Calculated properties

211 MAX phase Nb<sub>2</sub>AlC, molybdenum incorporated on the aluminum sublattice (MoAl), 1-in-8 replacement
functional: HSE12s
density of states within about 0.4 eV of the Fermi level: 0.355 states/eV per atom

TiRh<sub>4</sub>Zn<sub>2</sub>Al [P4/mmm]
functional: r²SCAN+rVV10+SOC
density of states within about 0.4 eV of the Fermi level: 0.237 states/eV per atom

BaIr<sub>2</sub>Ga<sub>5</sub> [C2/m]
functional: DFT-HSE06
density of states within about 0.4 eV of the Fermi level: 0.358 states/eV per atom

Hf2ZrN2 [R3m]
functional: optB88-vdW
density of states within about 0.4 eV of the Fermi level: 0.611 states/eV per atom

Zr<sub>3</sub>Co<sub>2</sub>PdAl<sub>3</sub> [P31m], neutral palladium-on-zirconium antisite (PdZr), 27-atom simulation cell
functional: DFT-HSE06
density of states within about 0.4 eV of the Fermi level: 0.477 states/eV per atom

AuAg2In [I4/mmm], Pb substituting for Ag, 1 in 18
functional: DFT-r2SCAN
density of states within about 0.4 eV of the Fermi level: 0.276 states/eV per atom

CrNi<sub>5</sub>P [P4/mmm], arsenic incorporated on the phosphorus sublattice (AsP), 1-in-4 replacement
functional: DFT-r2SCAN
density of states within about 0.4 eV of the Fermi level: 0.762 states/eV per atom
spin polarisation near the Fermi level: 59.06 %
net spin moment of the cell: 12.67 μB
largest spin moment on one atom: 2.834 μB

Y<sub>3</sub>HfNi<sub>8</sub> [R3m], neutral yttrium vacancy (VY) (next to 3 Hf, 12 Ni and 1 Y), 36-atom simulation cell
functional: DFT-HSE06
density of states within about 0.4 eV of the Fermi level: 0.475 states/eV per atom

CoAuSn6 [R-3], Pt substituting for Au, 1 in 4
functional: DFT (LDA)
density of states within about 0.4 eV of the Fermi level: 0.581 states/eV per atom

Ta<sub>2</sub>Mo<sub>2</sub>S<sub>3</sub>Se<sub>5</sub> [Cm]
functional: vdW-DF-C09
density of states within about 0.4 eV of the Fermi level: 0.352 states/eV per atom

MnCo<sub>2</sub>Al [Fm-3m], zinc incorporated on the cobalt sublattice (ZnCo), 1-in-16 replacement
functional: DFT-HSE06
density of states within about 0.4 eV of the Fermi level: 0.417 states/eV per atom
spin polarisation near the Fermi level: -34.75 %
net spin moment of the cell: 45.11 μB
largest spin moment on one atom: 3.510 μB

ZrCo<sub>3</sub>Si<sub>2</sub> [C2/m], neutral interstitial hydrogen atom (H<sub>i</sub>), 36-atom simulation cell
functional: DFT-HSE06
density of states within about 0.4 eV of the Fermi level: 0.336 states/eV per atom